When CaAg2Zn2 [I4/mmm, No. 139] is calculated with PBEsol, the mean density of states in a window of roughly ±0.2 eV centred on EF is 0.439 states/eV per atom.
When LaScPt2Zn [I-4m2, No. 119] is calculated with PET-OMAD-S (machine-learned potential), the Hill shear modulus is 12.00 GPa, the Hill-averaged Young's modulus is 34.66 GPa, the stiffness matrix element C11 is 111.3 GPa, the stiffness matrix element C12 is 107.3 GPa, the stiffness matrix element C13 is 85.71 GPa and the stiffness matrix element C33 is 160.2 GPa.
When Al replacing In (Al_In) in Ca2Zn2In [P4/mbm, No. 127] (1 in every 6 substituted) is calculated with r²SCAN+SOC, the mean density of states in a window of roughly ±0.4 eV centred on EF is 0.550 states/eV per atom.
In experiments on Pb3O4 (P42/mbc), the band gap is 2.1 eV (n-type). When red lead (Pb3O4) [Pbam, No. 55] is calculated with HSE06, the calculated band gap is 2.04 eV.